DFT results

## clean rhodium (111) surface, ordered monolayer of the phosphonic acid C11H25O4P (R-PO(OH)2 → RPO3H* + ½ H2, R = 11-hydroxyundecyl), 3.22 molecules per square nanometre, with 1 in the computational cell
rev-vdW-DF2 results
remark: this kind of calculation missed its lab check; such tilts were far too large
chain tilt with respect to the substrate normal: 53 °

## clean aluminum (111) surface, ordered monolayer of the thiol C11H24S (R-SH → RS* + ½ H2, R = undecyl), 4.84 molecules per square nanometre, with 1 in the computational cell
rev-vdW-DF2 results
remark: this kind of calculation missed its lab check; such tilts were far too large
chain tilt with respect to the substrate normal: 34 °

## bare hexagonal La2O3(0001), ordered monolayer of the thiol C10H5F17S (R-SH → RS* + H*, R = 1H,1H,2H,2H-perfluorodecyl, H* on a surface anion), 2.49 molecules per nm², 1 per cell
rev-vdW-DF2 results
remark: this kind of calculation missed its lab check; such tilts were far too large; includes a rearrangement of the surface
chain tilt with respect to the substrate normal: 52 °

## clean nickel (111) surface, ordered monolayer of the phosphonic acid C12H27O3P (R-PO(OH)2 → RPO3* + H2, R = dodecyl), 3.85 molecules per square nanometre, with 1 in the computational cell
rev-vdW-DF2 results
remark: this kind of calculation missed its lab check; such tilts were far too large
chain tilt with respect to the substrate normal: 46 °

## adsorbate-free RuAl(110), ordered monolayer of the carboxylic acid C11H5F17O2 (R-COOH → RCOO* + ½ H2, R = 1H,1H,2H,2H-perfluorodecyl), 2.66 molecules per square nanometre, with 1 in the computational cell
rev-vdW-DF2 results
remark: this kind of calculation missed its lab check; r2SCAN+rVV10's magnetism here may be an artefact; such tilts were far too large
chain tilt with respect to the substrate normal: 48 °

## bare rutile TiO2(110), ordered monolayer of the carboxylic acid C7H6O2 (R-COOH → RCOO* + H*, R = phenyl, H* on a surface anion), 2.61 molecules per nm², 1 per cell
rev-vdW-DF2 results
remark: this kind of calculation missed its lab check; sensitive to the slab's thickness; such tilts were far too large
chain tilt with respect to the substrate normal: 23 °